Simulation summary

When Sn3Zr3Li2N (P6_3/mcm) is calculated with r²SCAN, the total magnetic moment per atom is 0.0 μB/atom.
We ran r²SCAN on VNb11B12 (Pm) and found that its total magnetic moment per atom is 0.0 μB/atom.
We ran r²SCAN on Ti2VC3 (Immm) and found that its total magnetic moment per atom is 0.0 μB/atom.
When Zr3In (Cmcm) is calculated with r²SCAN, the total magnetic moment per atom is 0.0 μB/atom.
We ran r2SCAN+rVV10 on Zn4Se3Cl2 (P2_1) and found that its total magnetic moment per atom is 0.0 μB/atom.
When La3SbS6 (P6_3) is calculated with r²SCAN, the total magnetic moment per atom is 0.0 μB/atom.
We ran r²SCAN on Al2Ga2BeO7 (P2_1) and found that its total magnetic moment per atom is 0.0 μB/atom.
We ran r²SCAN on NaLi3O2 (Ia-3) and found that its total magnetic moment per atom is 0.0 μB/atom.
We ran r2SCAN+rVV10 on CsRbSn2I6 (Pmn21) and found that its total magnetic moment per atom is 0.0 μB/atom.
When Ge4Se7F2 (C2) is calculated with HSE06+D3, the total magnetic moment per atom is 0.0 μB/atom.
We ran r²SCAN on CaSm4CdNi2O12 (P-1) (remark: 4f moments left out) and found that its total magnetic moment per atom is 0.0 μB/atom.
We ran r2SCAN+rVV10 on TiInCuS4 (P4_122) and found that its total magnetic moment per atom is 0.0 μB/atom.
When Li2Ca5(CO3)6·2H2O (Pc) is calculated with HSE06+D3, the total magnetic moment per atom is 0.0 μB/atom.
When LiY6Al3Se14 (P3) is calculated with r²SCAN, the total magnetic moment per atom is 0.0 μB/atom.
We ran r2SCAN+rVV10 on Cd3Cu8GdGe4AsTe4Se11 (Pm) (remark: the magnetic order is undecided) and found that its total magnetic moment per atom is 0.2 μB/atom.
We ran PBEsol on β-TiBa2O4 and found that its total magnetic moment per atom is 0.0 μB/atom.
When (CO2)(BCl3) (P63/mmc) is calculated with r2SCAN+rVV10, the total magnetic moment per atom is 0.0 μB/atom.
We ran PBE0 on α-B2O3 and found that its total magnetic moment per atom is 0.0 μB/atom.
When TcAl7In8Cu16S32 (P-4) is calculated with r2SCANh, the total magnetic moment per atom is 0.0 μB/atom.
When AgZn16Ge8Si8As31 (P1) is calculated with r2SCANh, the total magnetic moment per atom is 0.0 μB/atom.
We ran r²SCAN on BiAlHf3N2 (Pmma) and found that its total magnetic moment per atom is 0.0 μB/atom.
When Mo20CsSb8P16 (P-6m2) is calculated with PBEsol, the total magnetic moment per atom is 0.0 μB/atom.
When Sn2InCd4Li8SbTe16 (Pm) is calculated with r²SCAN, the total magnetic moment per atom is 0.0 μB/atom.
When Cu2SiO3 (P4_1) is calculated with HSE06, the total magnetic moment per atom is 0.0 μB/atom.